DFT results

HSE06 predicts that Ag2AuGaF6 (C2/m) has a theoretical least direct gap of 2.94 eV, a theoretical band gap with spin-orbit coupling of 2.79 eV and a theoretical least direct gap with spin-orbit coupling of 2.93 eV.
HSE06 gives TlIrEuH6 (F-43m) a theoretical least direct gap of 2.13 eV.
HSE06 predicts that GaHfSbO6 (P42nm) has a theoretical least direct gap of 4.33 eV, a theoretical band gap with spin-orbit coupling of 4.33 eV and a theoretical least direct gap with spin-orbit coupling of 4.33 eV.
HSE06 gives BaTaF7 (Pa-3) a theoretical least direct gap of 8.11 eV, a theoretical band gap with spin-orbit coupling of 8.06 eV and a theoretical least direct gap with spin-orbit coupling of 8.06 eV.
HSE06 predicts that ULa2Ba3As6 (C2/m) has a theoretical least direct gap of 1.10 eV, a theoretical band gap with spin-orbit coupling of 0.98 eV and a theoretical least direct gap with spin-orbit coupling of 1.09 eV.
HSE06 gives MgAgFrS2 (Cmme) a theoretical least direct gap of 3.25 eV, a theoretical band gap with spin-orbit coupling of 3.24 eV and a theoretical least direct gap with spin-orbit coupling of 3.24 eV.
r2SCAN gives CuLiF6 (C2/c) a theoretical least direct gap of 0.99 eV.
GW (G0W0@r²SCAN) predicts that La4N2Se2S (C2/m) has a theoretical least direct gap of 1.78 eV, a quasiparticle weight at valence top of 0.76, a quasiparticle weight at conduction bottom of 0.79, a theoretical band gap with spin-orbit coupling of 1.76 eV and a theoretical least direct gap with spin-orbit coupling of 1.76 eV.
HSE06 gives VInHgCl6 (C2) a theoretical least direct gap of 1.38 eV and a theoretical band gap with spin-orbit coupling of 1.35 eV.
HSE06 predicts that K3GdCl6 (P21/c) has a theoretical least direct gap of 6.61 eV.
HSE06 gives CoSr3N3 (P63/m) a theoretical least direct gap of 1.14 eV.
In experiments on Y2Mo3O12 (phase not stated), the optical gap is 4.1 eV (undoped, sol-gel sample, absorbs water, optical absorption). HSE06 predicts that orthorhombic Y2Mo3O12 (Pbcn) has a theoretical least direct gap of 5.53 eV and a theoretical band gap with spin-orbit coupling of 5.47 eV.